crystal  symmetry  case  method  remark  result
K2PdSe2  Immm  -  r2SCAN+SOC  The undoped crystal's own electrons and holes change the coefficient by 10 μV/K or more up to 10¹⁹ per cm³ at 900 K, and the second set's often at heavier doping and lower temperature too. Those values, of which some even have their sign reversed, hang on the gap, and on giving electrons and holes the same relaxation time. r2SCAN usually makes a gap too narrow. HSE06 gives these bands a gap of 1.62 eV  σ_a/τ (undoped, 600 K) 0.0021 ×10¹⁸ per Ω m s; σ_a/τ (undoped, 900 K) 0.10 ×10¹⁸ per Ω m s; intrinsic σ/τ along b at 600 K 0.0013 ×10¹⁸ per Ω m s; intrinsic σ/τ along b at 900 K 0.066 ×10¹⁸ per Ω m s; undoped electrical conductivity over relaxation time along the c axis at 600 K 4.1e-05 ×10¹⁸ per Ω m s; undoped electrical conductivity over relaxation time along the c axis at 900 K 0.0016 ×10¹⁸ per Ω m s
Fe2CaSrAs2F2  P4mm, tetragonal  -  r2SCAN meta-GGA  without LO-TO splitting  highest optical phonon frequency at Γ 327 cm-1
BaCaAs2  P-6m2  -  r2SCAN+rVV10  -  theoretical VBM–CBM gap 0.19 eV
Mg3AsN  P4/mbm  holes  r2SCAN+SOC  -  S (300 K, doping 1e+18 cm⁻³) 446 uV/K; S (300 K, doping 1e+19 cm⁻³) 258 uV/K; S (300 K, doping 1e+20 cm⁻³) 107 uV/K; S (300 K, doping 1e+21 cm⁻³) 42 uV/K
Cd(OH)2  Cm  electrons  HSE06+SOC  -  S (600 K, doping 1e+18 cm⁻³) -446 uV/K; S (600 K, doping 1e+19 cm⁻³) -252 uV/K; S (600 K, doping 1e+20 cm⁻³) -92 uV/K
Ba2SrAl2As4  C2/m  -  r2SCAN+rVV10  -  max. phonon frequency 384 cm-1; average phonon wavenumber 154 cm-1; equivalent Debye temperature for the first phonon frequency moment 295 K; largest phonon band gap 35 cm-1; zero-point vibrational energy (ZPVE) 28.6 meV/atom; constant-volume specific heat capacity at 298 K 0.296 kJ/(kg K)
ScBi3O6  R-3, rhombohedral  mobile holes (h⁺)  r2SCAN+SOC  -  S (900 K, doping 1e+18 cm⁻³) 764 uV/K; S (900 K, doping 1e+19 cm⁻³) 565 uV/K; S (900 K, doping 1e+20 cm⁻³) 367 uV/K; S (900 K, doping 1e+21 cm⁻³) 172 uV/K
AuHf  P4/nmm, tetragonal  -  PBEsol+SOC  -  critical temperature T_c (Coulomb pseudopotential μ* = 0.10) 0.00 K; critical temperature T_c (Coulomb pseudopotential μ* = 0.16) 0.00 K